Calculated properties

When monoclinic (P21/c) HfO2 with Sc on 6.25% of the cation sites and compensating vacancies on 1.56% of the O sites (clamped to the polar phase's (111) plane at -1% biaxial strain, in its own lowest orientation, one quasi-random Hf30Sc2O63 cell) is calculated with GGA-PBEsol (remark: not checked against measurements; the monoclinic phase is strongly distorted), the energy difference from the polar Pca2_1 film, E − E_film(Pca2_1) is 17.1 meV per formula unit. We ran r2SCAN+rVV10 on antipolar orthorhombic (Pbca) Hf0.5Zr0.5O2 with Lu on 6.25% of the cation sites and compensating vacancies on 1.56% of the O sites (clamped to the polar phase's (111) plane at 0% biaxial strain, in its own lowest orientation, one quasi-random Hf15Zr15Lu2O63 cell) (remark: not checked against measurements) and found that its energy difference from the polar Pca2_1 film, E − E_film(Pca2_1) is -13.5 meV per formula unit. We ran LDA on monoclinic (P21/c) HfO2 with La on 6.25% of the cation sites and compensating vacancies on 1.56% of the O sites (clamped to the polar phase's (001) plane at 0% biaxial strain, in its own lowest orientation, one quasi-random Hf30La2O63 cell) (remark: not checked against measurements) and found that its energy difference from the polar Pca2_1 film, E − E_film(Pca2_1) is -17.3 meV per formula unit. When antipolar Pbca-ZrO₂ with 12.5% of the host cations replaced by yttrium and 3.12% of the oxygen sites left vacant to compensate (0% biaxial strain relative to the polar phase's (001) plane, lowest-energy orientation for this phase, one Zr₂₈Y₄O₆₂ SQS cell) is calculated with LDA (remark: not checked against measurements; a more distorted form of the stress-free polar phase is lower), the energy difference from the polar Pca2_1 film, E − E_film(Pca2_1) is -19.5 meV per formula unit. When monoclinic (P21/c) Hf0.5Zr0.5O2 with Gd on 12.5% of the cation sites and compensating vacancies on 3.12% of the O sites (clamped to the polar phase's (111) plane at +2% biaxial strain, in its own lowest orientation, one quasi-random Hf14Zr14Gd4O62 cell) is calculated with r²SCAN (remark: not checked against measurements; the polar phase is strongly distorted), the energy difference from the polar Pca2_1 film, E − E_film(Pca2_1) is 7.4 meV per formula unit. We ran r2SCAN+rVV10 on monoclinic P21/c ZrO₂ with 6.25% cation-site Sr doping and 3.12% of O sites vacant for charge compensation (-2% biaxial strain relative to the polar phase's (001) plane, lowest-energy orientation for this phase, one Zr₃₀Sr₂O₆₂ SQS cell) (remark: not checked against measurements) and found that its energy difference from the polar Pca2_1 film, E − E_film(Pca2_1) is 14.4 meV per formula unit. We ran GGA-PBEsol on tetragonal P42/nmc ZrO₂ with N occupying 3.12% of anion sites and compensating V_O on 1.56% of O sites (coherent with the polar phase's (111) plane at 0% biaxial strain, in its own energetically preferred orientation, Zr₃₂O₆₁N₂ simulation cell) (remark: the same calculation in r2SCAN+rVV10 missed its lab check) and found that its energy difference from the polar Pca2_1 film, E − E_film(Pca2_1) is 12.6 meV per formula unit. When Sr-doped tetragonal (P42/nmc) Hf₀.₅Zr₀.₅O₂ with Sr on 3.12% of cation sites and compensating vacancies on 1.56% of O sites (-3% biaxial strain relative to the polar phase's (111) plane, lowest-energy orientation for this phase, one Zr₁₆Hf₁₅SrO₆₃ SQS cell) is calculated with r2SCAN+rVV10 (remark: this method missed its lab check; the tetragonal cell is distorted, and is tetragonal only on average), the energy difference from the polar Pca2_1 film, E − E_film(Pca2_1) is -9.0 meV per formula unit.